Simulation summary

Q: What does rev-vdW-DF2 give for the reaction CH2C(CH)OH* → CH2C(CH)O* + H* on Rh(111)?
A: The length of the breaking O-H bond in the transition state is 1.44 Å, the imaginary frequency of the transition state (magnitude, rigid slab) is 1156 cm^-1, the net Bader charge of the adsorbate at the transition state is -0.43 e and the ZPE correction to Ea,fwd is -0.20 eV.

Task: estimate the rev-vdW-DF2 result for the surface reaction H2O(ads) + I(ads) → HI(ads) + OH(ads) on Ni/Si-terminated NiSi(111).
Answer: length of the breaking O-H bond in the transition state 1.38 Å, r(H···I) of the newly forming bond in the transition structure 1.81 Å, imaginary frequency of the transition state (magnitude, rigid slab) 409 cm^-1, net Bader charge of the adsorbate at the transition state -0.71 e and ZPE correction to Ea,fwd -0.16 eV